First-principles data

compound & system & functional & remark & result \\
\hline
Ga on Hf's site near the interface of amorphous HfO2 on amorphous InGaZn4O7 & 1.0 Å into the amorphous HfO2 from interface 1, at a site bonded to 7 O, Fermi level at the VBM of amorphous InGaZn4O7, against α-Ga and hcp Hf & DFT-r2SCAN & one site in one model; not checked against measurements & E$_{form}$(q = 0) 7.81 eV; E$_{form}$(q = -1) 7.77 eV \\
atomic H adsorbed on Si-terminated PtSi(011) (axes b < a < c) precovered with 7.6 F per nm² & 1.58 nm² cell & rev-vdW-DF2 & this method missed its lab check on clean surfaces; the surface itself rearranges; the layer rearranges into a lower form than its reference; an adsorbed state may be short-lived; the layer has a lower arrangement that the search missed; may include a further rebuilding of the surface & E$_{f}$ [reference species: H$_{2}$(g)] -0.02 eV; change in adsorption energy relative to the clean surface (positive = weaker binding) 0.63 eV \\
H_i in amorphous SnO$_{2}$ & average over sites, Fermi energy at the conduction band bottom, with respect to ½H$_{2}$ & HISS & a learned potential made the glass; not checked against measurements & E$_{form}$, charge state +1 -1.20 eV; formation energy in charge state -1 (hydride configurations only for charge -1) 1.21 eV \\
interstitial H near the interface of Si2N2O on Si(001) & 4.5 Å into the amorphous Si2N2O from interface 2, bonded to 1 N at charge +1, bonded to 1 N at charge -1, Fermi level at the VBM of Si, against H2 molecules & DFT-r2SCAN & one site in one model; its rebonding leaves an atom further out short of a bond; the H stays a proton, with its electrons on the stack's own atoms; its depth differs with its charge; not checked against measurements & E$_{form}$(q = -1) 1.68 eV \\
adsorbed Al(C$_{2}$H$_{5}$)$_{3}$Cl on the Al-terminated ZrAl$_{3}$(110) slab in the D0₂₃ structure & - & optB88-vdW//rev-vdW-DF2 & the same calculation in rev-vdW-DF2 missed its lab check & reaction energy to form it from solid aluminum and gaseous CH$_{4}$, HCl and H$_{2}$ 1.28 eV \\
CHCHCCHO* on Rh(100) & - & RPBE//rev-vdW-DF2 & the same calculation in rev-vdW-DF2 missed its lab check & formation energy E$_{f}$ with respect to gaseous CH$_{4}$, H$_{2}$O and H$_{2}$ 5.37 eV \\
cyclo[CCH$_{2}$CH$_{2}$CHCHCH$_{2}$CH$_{2}$CH] adsorbed on Ir(111) precovered with 3.9 N per nm² & lateral cell area: 1.03 nm² & rev-vdW-DF2 & this method missed its lab check on clean surfaces; the layer rearranges into a higher form than its reference, and a lower one may exist & ΔE$_{form}$ (ref. CH$_{4}$(g) and H$_{2}$(g)) 6.77 eV; change in adsorption energy relative to the clean surface (positive = weaker binding) 0.59 eV \\
a W vacancy near the interface of amorphous HfO2 on monolayer WSe2 & 3.2 Å into the monolayer WSe2 from interface 1, at a site bonded to 6 Se, Fermi level at the VBM of monolayer WSe2, against bcc W & r²SCAN+rVV10 & one site in one model; the carrier is trapped on other atoms nearby; the defect moves or rebonds away from this site; not checked against measurements & E$_{form}$(q = +1) 4.68 eV; E$_{form}$(q = 0) 5.10 eV \\
SiH$_{2}$Cl/N(CH$_{3}$)$_{2}$-covered tetragonal WSi$_{2}$(112) (Si-terminated, 4.0 N(CH$_{3}$)$_{2}$/nm²) & lateral cell area: 1.24 nm² & rev-vdW-DF2 & this method missed its lab check on clean surfaces & formation energy E$_{f}$ with respect to gaseous SiH$_{4}$, HCl and H$_{2}$ -1.23 eV; change in adsorption energy relative to the clean surface (positive = weaker binding) 0.46 eV \\
CHCHCHCHCHC on Al/Ru-terminated RuAl(110) & - & RPBE//rev-vdW-DF2 & the same calculation in rev-vdW-DF2 missed its lab check & ΔE$_{form}$ (ref. CH$_{4}$(g) and H$_{2}$(g)) 7.56 eV \\
H interstitial near the interfaces of ZrO$_{2}$ on SiO$_{2}$ on Si(001) & 1.6 Å into the amorphous ZrO2 from interface 3, the second interface of SiO2 with ZrO2, bonded to 1 O at charge +1, bonded to 2 Zr at charge -1, Fermi level at the VBM of Si, against H2 molecules & DFT-HSE06 & one site in one model; not checked against measurements & E$_{form}$(q = +1) -0.01 eV \\
CH2CH2NCH2 adsorbed on Al-terminated Ni2Al3(10-11) & - & r²SCAN+rVV10//rev-vdW-DF2 & the same calculation in rev-vdW-DF2 missed its lab check & formation energy E$_{f}$ with respect to gaseous CH$_{4}$, NH$_{3}$ and H$_{2}$ 1.97 eV \\
an O vacancy near the interface of amorphous Al2O3 on monolayer WSe2 & 3.8 Å into the amorphous Al2O3 from interface 2, at a site bonded to 3 Al, Fermi level at the VBM of monolayer WSe2, against O2 molecules & r²SCAN+rVV10 & one site in one model; not converged with the cell's size; a lower structure may be missing; not checked against measurements & E$_{form}$(q = +2) 3.40 eV \\
interstitial-type O defect near the boundary of non-crystalline HfO$_{2}$ on non-crystalline SiO$_{2}$ & 1.3 Å into the amorphous HfO2 from interface 1, bonded to 3 Hf at charge +1, bonded to 1 Hf + 1 Si at charge -2, Fermi level at the VBM of amorphous HfO2, against O2 molecules & HISS & one site in one model; includes a wider rearrangement of the stack; not converged with the cell's size; its depth differs with its charge; not checked against measurements & E$_{form}$(q = -1) 4.11 eV; E$_{form}$(q = -2) 5.54 eV \\
atomic H adsorbed on Ni-terminated δ-Ni2Si(100) (axes b < a < c) precovered with 6.7 I per nm² & 1.05 nm² cell & optB88-vdW//rev-vdW-DF2 & the same calculation in rev-vdW-DF2 missed its lab check on clean surfaces & E$_{f}$ [reference species: H$_{2}$(g)] -0.13 eV; change in adsorption energy relative to the clean surface (positive = weaker binding) 0.08 eV \\
Ta(CH3)3Cl adsorbed on Al-terminated Al3Ta(110) precovered with 2.9 C2H5 per nm² & 1.4 nm² cell & RPBE//rev-vdW-DF2 & the same calculation in rev-vdW-DF2 missed its lab check on clean surfaces & reaction energy to form it from solid tantalum and gaseous CH$_{4}$, HCl and H$_{2}$ 2.28 eV; change in adsorption energy relative to the clean surface (positive = weaker binding) 0.73 eV \\
interstitial H near the interface of HfO2/SiO2 on Si(001) & 1.3 Å into the amorphous HfO2 from interface 3, the second interface of SiO2 with HfO2, bonded to 1 O at charge +1, bonded to 2 Hf at charge -1, Fermi level at the VBM of Si, against H2 molecules & HISS & one site in one model; includes a wider rearrangement of the stack; not converged with the cell's size; not checked against measurements & E$_{form}$(q = -1) 0.60 eV \\
nitrogen vacancy (V_N) in the vicinity of the SiO$_{2}$/GaN(1-100) interface & 4.4 Å into the GaN from interface 1, at a site bonded to 4 Ga, Fermi level at the VBM of GaN, against N2 molecules & DFT-r2SCAN & one site in one model; not checked against measurements & E$_{form}$(q = +3) 2.13 eV; E$_{form}$(q = +2) 2.00 eV; E$_{form}$(q = +1) 1.86 eV; E$_{form}$(q = 0) 4.14 eV; E$_{form}$(q = -1) 6.65 eV \\
interstitial hydrogen near the interface between Al$_{2}$O$_{3}$ and Ge(001) & 0.9 Å into the amorphous Al2O3 from interface 1, the upper (001) face of Ge against Al2O3, bonded to 1 O at charge +1, bonded to 1 O at charge -1, Fermi level at the VBM of Ge, against H2 molecules & DFT-r2SCAN & one site in one model; not checked against measurements & E$_{form}$(q = +1) -0.44 eV \\
interstitial H near the interface of nitrided SiO$_{2}$ on 4H-SiC(11-20) & 2.1 Å into the amorphous SiO2 from interface 1, bonded to 1 N at charge +1, bonded to 1 Si at charge -1, Fermi level at the VBM of 4H-SiC, against H2 molecules & HISS & one site in one model; its depth differs with its charge; not checked against measurements & E$_{form}$(q = +1) -1.87 eV \\
interstitial H near the interface of SiO2 on Si(110) & 3.0 Å into the amorphous SiO2 from interface 2, bonded to 1 O at charge +1, bonded to 1 Si at charge -1, Fermi level at the VBM of Si, against H2 molecules & DFT-HSE06 & one site in one model; not checked against measurements & E$_{form}$(q = +1) 0.42 eV \\
CCHCHCC* on Al/Ir-terminated IrAl(110) precovered with 15.6 Al*/nm² & lateral cell area: 1.02 nm² & r²SCAN+rVV10//rev-vdW-DF2 & the same calculation in rev-vdW-DF2 missed its lab check on clean surfaces; the surface itself rearranges & ΔE$_{form}$ (ref. CH$_{4}$(g) and H$_{2}$(g)) 7.49 eV; change in adsorption energy relative to the clean surface (positive = weaker binding) -0.21 eV \\
interstitial O near the SiO$_{2}$/Al$_{0.25}$Ga$_{0.75}$N interfaces on both polar faces & 0.3 Å into the amorphous SiO2 from interface 2, the N face, (000-1), of Al0.25Ga0.75N against SiO2, bonded to 1 Ga + 1 O + 1 Si at charge +2, bonded to 1 Ga + 1 Si at charge -2, Fermi level at the VBM of Al0.25Ga0.75N, against O2 molecules & DFT-HSE06 & one site in one model; its depth differs with its charge; not checked against measurements & E$_{form}$(q = -1) 3.64 eV \\
substitutional N on the O site in amorphous Ga-Zn-O (Ga:Zn = 1:2) & mean over sites, Fermi level at the conduction band minimum, against ½N$_{2}$ and ½O$_{2}$ & DFT-r2SCAN & a learned potential made the glass; not checked against measurements, and a related check on crystals missed & E$_{form}$, charge state +1 5.73 eV; E$_{form}$, charge state -1 3.71 eV \\